Calculations on a Mn-for-Mg substitution in rock-salt magnesium oxide (neutral defect with 5 unpaired electrons) with GGA-PBEsol yield a Mn–O distance to the 6 nearest O neighbors of 2.15 Å and a Mn–O stretching force constant for the 6 nearest O neighbors of 2.0 eV/Å².